Calculated properties

Calculations on the reaction MoOF4 → MoOF3* + F* (opening one of the surface's Si-O bonds) on amorphous SiO₂ with 4.1 OH/nm² (1.45 nm² periodic slab, gas held at 10 Pa) with transition-state theory on ωB97M-V//r²SCAN+rVV10 (remark: r2SCAN+rVV10 missed its lab check on sticking probabilities; one patch of a glass that a learned potential made; the product can fall back, so it assumes a further step that takes 1 s; the slab has a lower form; with estimated vibrations) yield a common logarithm of the net per-site reaction rate in s⁻¹ at 150 °C, competition from other reactions ignored of 1.7, a common logarithm of the net per-site reaction rate in s⁻¹ at 250 °C, competition from other reactions ignored of 0.2, a common logarithm of the net per-site reaction rate in s⁻¹ at 350 °C, competition from other reactions ignored of -2.0 and a common logarithm of the net per-site reaction rate in s⁻¹ at 450 °C, competition from other reactions ignored of -3.7.
With PBEsol ΔSCF on r²SCAN geometries, we obtain for an O atom (bonded to 1 Si at 1.63 Å and 2 Al at 1.78 to 2.00 Å; bonded to the added Si; 3.3 Å into the amorphous Al2O3 from the electrode's outer plane) at Si on Al's site (2.9 Å into the amorphous Al2O3 from the electrode's outer plane) in a stack of Mo(110)/a-Al₂O₃/Mo(110) MIM structure with 6.2 added oxygen atoms per nm² (remark: atoms' shifts narrowly missed their lab check; one small model of the interface; the stack has a lower, rebuilt form; includes a wider rearrangement of the stack; the shift's zero is unsure by a few tenths of an eV) an O 1s core-level shift relative to the mean binding energy 3 to 5.5 Å from the metal in defect-free amorphous Al₂O₃ of 1.27 eV, an initial-state O 1s binding-energy shift with respect to the mean peak position 3–5.5 Å from the metal in amorphous Al₂O₃ without the defect of 1.13 eV and a core-hole screening contribution to the O 1s binding energy shift, referenced to the average over sites 3–5.5 Å from the metal in defect-free a-Al₂O₃ of 0.14 eV.
With PBEsol ΔSCF on r²SCAN+rVV10 geometries, we obtain for a C atom (bonded to 3 H and N; one of 8 alike) of intact adsorbed Sn(NMe2)4 on clean Rh(111) surface (adsorbed at a surface density of 1.01 × 10¹⁴ per cm²) (remark: not checked against measurements; partly dissociated, with a bond stretched by over 18%; at best metastable, as a reacted form is lower; the hole is probably overscreened in this small cell; a charge-transfer final state, so the main line may lie higher) a C 1s binding energy shift with respect to C bound to 3 H and one N in gas-phase TDMASn after adding the work function of the adsorbate-free surface of -0.50 eV.
With r²SCAN-D4//ωB97X-D3(BJ), we obtain for the gas-phase dissociative ionization e⁻ + Si(vinyl)F2 → SiF2 + C2H3⁺ + 2 e⁻ (remark: not checked against measurements) a thermodynamic threshold energy at 0 K of 10.99 eV.
With hybrid DFT (HSE06), we obtain for interstitial Se inside the layer in free-standing monolayer MoSSe (Janus 2H) (remark: the same atoms are lower as another defect; such values missed their lab check) a (2+/+) level relative to the valence band maximum of -0.01 eV, a (2+/+) level's depth below the conduction band minimum of 2.11 eV, a (+2/+1) transition level referenced to vacuum of -6.08 eV, a (+/0) level relative to the valence band maximum of 0.62 eV, a (+/0) level's depth below the conduction band minimum of 1.49 eV and a (+1/0) transition level referenced to vacuum of -5.45 eV.
Calculations on one impact of a neutral 25 eV Ar atom on dimerized Si(100) (2×1) with a single Br chemisorbed on every dimer atom (incident along the normal, aimed at a point 0.1 Å from the highest Si atom, on a line that passes 0.77 Å from Br 2.1 Å above the top and 0.10 Å from Si at the top, slab at 0 K, depths below the host's highest atom, negative above it) with r²SCAN molecular dynamics (remark: one trajectory, not a mean) yield a potential energy gain after 150.3 fs of 11.54 eV and a potential energy gain after 570.3 fs of 9.62 eV.
Calculations on O-site P in periclase (MgO) (charge +2, spin 1/2, about C2 symmetry, nucleus: P with 1 O at 1.74 Å and 4 Mg at 2.24 to 2.41 Å, part of the defect and with the most spin) with r²SCAN on HSE06 geometries (remark: this charge is never the stable one; the isotropic part lacks core polarization) yield a ³¹P isotropic hyperfine interaction a_iso of 177 MHz and a ³¹P anisotropic hyperfine coupling constant b (A∥ = a + 2b) of 256 MHz.
With r²SCAN+rVV10//rev-vdW-DF2, we obtain for the decomposition of surface-bound CH₂CHC(O)CHCCHC to surface-bound CHCHC(O)CHCCHC and hydrogen adatom on Ru(0001) (remark: the same calculation in rev-vdW-DF2 missed its lab check) an activation energy (Ea) relative to the adsorbed reactant state of 0.39 eV.
With PBEsol ΔSCF on r²SCAN+rVV10 geometries, we obtain for a surface Ga atom (bonded to 3 N, and to S of the adsorbate; 0.1 Å above the adsorbate-free surface's top heavy atom) beside reacted EtSH (split into C2H5S (on Ga) and H (on N)) on bare GaN(10-10) (coverage 1.01 per nm²) (remark: its lab check passed, but had no case like this; other products may be lower) a Ga 2p3/2 chemical shift referenced to the substrate's own Ga 2p3/2 line of 0.25 eV.
With LAK on r²SCAN geometries, we obtain for an O atom (bonded to 1 In and 2 Ga; to 2 In and 2 Ga without the defect; 3.88 Å from the defect) at an O vacancy holding one H (charge -1; as H on metal; the missing O was bonded to 1 In, 1 Ga and 2 Zn; nearest metals Ga at 1.9 Å, Zn at 2.4 Å, Zn at 2.5 Å, In at 2.9 Å and Ga at 3.4 Å) in amorphous InGaZnO4 (cooled at 270 K/ps) (remark: such values missed their lab check; a learned potential made the glass; it may ionize in a larger cell; metals trap two of the electrons, and in HSE06 such forms are almost never as stable as charge +1) an oxygen-17 quadrupolar coupling C_Q of 4.32 MHz.
Calculations on the aqueous cleavage of the Si-Si bond of Si(SiH3)2(OH)-SiH3 (a cluster model of silicon) by water (helped by H3PO4) (3 further explicit waters, etchant at 1 mol/L, direct path with no adduct) with r²SCAN-D4/SMD//B3LYP-D4 (remark: this method missed its lab check; a structure keeps a stray imaginary mode) yield a Gibbs free energy of the reactant complex relative to the separated reactants at 25 °C of 9.8 kJ mol⁻¹.
Calculations on Sn:HfO₂ in the antipolar Pbca phase, 12.5 cation% Sn (zero pressure, one Hf₂₈Sn₄O₆₄ SQS) with r²SCAN+rVV10 yield a cell volume normalized per cation site of 32.84 Å^3.
Calculations on an In atom (neighbours O at 2.05, 2.13, 2.14 and 2.17 Å; H at 1.85 and 2.41 Å; nearest metal Zn at 3.17 Å; 1.85 Å from the defect) at an O vacancy holding two H (charge +1; as two H on metals; the missing O was bonded to 3 In and 1 Zn; nearest metals In at 2.2 Å, In at 2.2 Å, In at 2.5 Å, Zn at 2.6 Å and In at 3.3 Å) in amorphous oxide of In and Zn in the atomic ratio 2:1 with DFT (r2SCAN) (remark: a learned potential made the glass; the structure isn't a minimum in HSE06; this form is never the stable one in HSE06) yield a s-orbital spin population in the atom's PAW sphere of -0.004 electrons, a p-orbital spin population in the atom's PAW sphere of -0.003 electrons and a d-projected spin population within the atomic PAW sphere of 0.007 electrons.
Calculations on ZrO₂ in the orthorhombic Pbcn structure with 6.25% In and 6.25% Ta substitution on the cation sublattice (zero pressure, one Zr₂₈In₂Ta₂O₆₄ SQS) with r²SCAN+rVV10 yield an O effective coordination number of 2.8 and an average bond length lav of O of 2.087 Å.
With r²SCAN+rVV10, we obtain for a Cl atom (bonded to Hf of the surface; accepting an H bond from O) of reacted Si2Cl6 (split into Cl5Si2 (on Hf and O) and Cl (on Hf)) on hydroxylated monoclinic HfO₂(1̄11) surface (2.3 terminal OH/nm², 2.3 bridging OH/nm²) (adsorbed at a surface density of 0.76 × 10¹⁴ per cm²) (remark: other products may be lower) a chlorine–hafnium bond distance to the surface of 2.48 Å, a H-bond distance as acceptor, measured to the H on the donor O of 2.44 Å and a vertical distance above the highest heavy atom of the adsorbate-free surface of 0.7 Å.
Calculations on a Zn atom (with a share of the trapped electrons; neighbours O at 1.95, 2.09 and 2.10 Å; nearest metal Zn at 2.46 Å; 3.05 Å from the defect) at interstitial H (charge -1; as a hydroxyl; nearest metals Zn at 2.5 Å, Zn at 2.6 Å, Zn at 2.7 Å, Zn at 3.0 Å and Zn at 3.0 Å) in amorphous Ga-Zn oxide (Ga:Zn = 1:5) with LAK ΔSCF on r²SCAN geometries (remark: not checked against measurements; a learned potential made the glass; it may ionize in a larger cell; metals trap two of the electrons, and in HSE06 such forms are almost never as stable as charge +1; without the cell's charged background, about 0.2 eV higher per unit of positive charge) yield a ΔEB(Zn 2p) with respect to the pristine-film Zn average of -0.90 eV.
Calculations on GaAs (F4̄3m) (under uniaxial tension along [210], all other stress components relaxed) with DFT (r2SCAN) yield a Young's modulus E in the linear elastic regime of 106 GPa.
With harmonic transition-state theory on optB88-vdW//rev-vdW-DF2, we obtain for the conversion of adsorbed BH₃ and adsorbed fluorine into adsorbed BH₂ and adsorbed HF on Ir(111) (remark: the same calculation in rev-vdW-DF2 missed its lab check on barriers) a log10 of the forward rate constant in site⁻¹ s⁻¹ at 200 °C and unit coverages of 8.2, a log10 of the forward rate constant in site⁻¹ s⁻¹ at 300 °C and unit coverages of 9.1, a log10 of the forward rate constant in site⁻¹ s⁻¹ at 400 °C and unit coverages of 9.7 and a log10 of the reverse rate constant in s⁻¹ at 300 °C, per site at unit coverages of 8.2.
With rev-vdW-DF2//r²SCAN+rVV10, we obtain for dicarbonyl(methylcyclopentadienyl)(nitrosyl)molybdenum adsorbed on a full inhibitor layer of acetylacetone (enol) (bound by Hacac + OH* → C5H7O2* + H2O; 3.6 per nm²), less one molecule per cell, on amorphous Al₂O₃ with 7.2 OH/nm² (cell footprint 1.11 nm²) (remark: not checked against measurements; one patch of a glass that a learned potential made; the slab has a lower form) an adsorption energy for molecular (undissociated) adsorption, negative if favourable of -0.58 eV.
With r²SCAN+rVV10, we obtain for adsorbed HBr on θ-phase TaN(0001) with every next-layer N site taken by NH (associative (non-dissociative) adsorption at 1.12 nm⁻²) (remark: not checked against measurements; an idealized termination; at best metastable, as a reacted form is lower in r2SCAN+rVV10) an adsorption energy E_ads (negative = exothermic) of -0.41 eV.
Calculations on O-deficient Ge-doped monoclinic Hf₀.₅Zr₀.₅O₂ (P21/c), 6.25% of cations replaced by Ge and 3.12% of O sites vacant without charge compensation (zero pressure, one Hf₁₅Zr₁₅Ge₂O₆₂ SQS) with DFT (PBEsol) (remark: not checked against measurements) yield a shortest pseudocubic lattice parameter of 5.115 Å, an intermediate axis length of the pseudocubic unit cell of 5.181 Å and a longest cell edge in the pseudocubic setting of 5.300 Å.
With ωB97M-V//ωB97X-D3(BJ), we obtain for the gas-phase dissociative electron attachment e⁻ + GeMe3(NSi2H6) → GeMe2(NSi2H6)⁻ + CH3 (remark: not checked against measurements) a thermodynamic threshold energy at 0 K of 1.47 eV.
Calculations on AlF(H₂O)₅²⁺ (aq) (octahedral structure, 2S + 1 = 1) with ωB97M-V/SMD//B3LYP-D4 with 12 explicit outer waters yield a sum of IAO charges on the outer-shell water molecules of 0.71 e.
With DD-PBE0 on r²SCAN+rVV10 geometries, we obtain for LaAlO₃ with the perovskite structure ((111) epitaxial film at a biaxial misfit strain of -2%, C2/m phase) (remark: not checked against measurements; its symmetry isn't settled) a calculated bandgap of 5.51 eV.
Calculations on Gd-substituted wurtzite GaN (8.33% cation-site substitution) ((0001) film, 0% epitaxial strain, one Ga₄₄Gd₄N₄₈ SQS supercell) with DFT (PBEsol) (remark: not checked against measurements) yield an a of 3.239 Å and a unit-cell parameter c of 5.228 Å.
With ωB97M(2) with measured sublimation enthalpies and rev-vdW-DF2's formation energy of the solid, we obtain for the reaction Ta(N(CH3)2)5(g) + 2 SiH3CH3(g) → TaSi2(s) + 5 HCN(g) + 9/2 H2(g) + 7 CH4(g) (remark: the same calculation in ωB97M-V missed its lab check) a 298 K reaction enthalpy of 3.31 eV.
Calculations on La-doped ferroelectric ZrO₂ (Pca21, 6.25% cation substitution, 1.56% of O sites vacant for charge compensation) with dopants filling adjacent (001) cation planes one after another (free of stress, Zr₃₀La₂O₆₃ per cell, easiest unconstrained route found for 180° polarization switching in 32 formula units) with DFT (PBEsol) (remark: not checked against measurements) yield a transition-state energy for polarization switching, relative to the initial polar state of 16.4 meV per formula unit.
With r²SCAN + a Boltzmann size-effect model, we obtain for rock-salt HfN ((110) single crystal, in-plane transport perpendicular to [11̄0], fully diffuse surface scattering (p = 0)) (remark: not checked against measurements; its bulk resistivity comes from a calculation that missed its lab check) a 295 K resistivity of a 5 nm-thick film of 20.8 uOhm cm, a 295 K resistivity of a 10 nm-thick film of 18.0 uOhm cm and a 295 K resistivity of a 20 nm-thick film of 16.6 uOhm cm.
With ωB97M-V/SMD//B3LYP-D4 with 12 explicit outer waters, we obtain for aqueous [Co(C2H8N2)2(H2O)2]²⁺ (octahedral, quartet, ligand bound by 4 amine N; ligand, in any protonation state: ethylenediamine) a sum of IAO charges on the outer-shell water molecules of 0.23 e.
With rev-vdW-DF2 on r²SCAN+rVV10 geometries, we obtain for one Ir adatom on free-standing monolayer h-BN with a four-atom hole (one N and its three neighbours) whose 6 rim atoms each carry one H (remark: the same calculation in r2SCAN+rVV10 missed its lab check; a lower state that displaces an atom of the sheet isn't counted) an adsorption energy at the most stable site, relative to the isolated atom (positive = bound) of 1.52 eV and an energy relative to an adatom on the pristine sheet at its deepest site of -0.53 eV.
Calculations on an N atom (bonded to 2 C and Hf; one of 2 alike) of intact adsorbed Hf(NEtMe)4 on bare, unpassivated (1̄11) surface of the monoclinic polymorph of ZrO₂ (adsorbed at a surface density of 0.75 × 10¹⁴ per cm²) with PBEsol ΔSCF on r²SCAN+rVV10 geometries (remark: its lab check passed, but had no case like this) yield a N 1s binding energy (referenced to the vacuum level of the adsorbate-free surface, calibrated to one measured line) of 402.31 eV.
With rev-vdW-DF2, we obtain for the conversion of surface-bound SiCl₃OC(CH₃)(CHC(CH₃)(O)) to surface-bound SiCl₂OC(CH₃)(CHC(CH₃)(O)) plus one Cl adatom on the silicon-terminated (011) face of PtSi (b the shortest axis, c the longest) (remark: this method missed its lab check; a lower, chelated state may have been missed) an activation energy (Ea) relative to the adsorbed reactant state of 0.88 eV.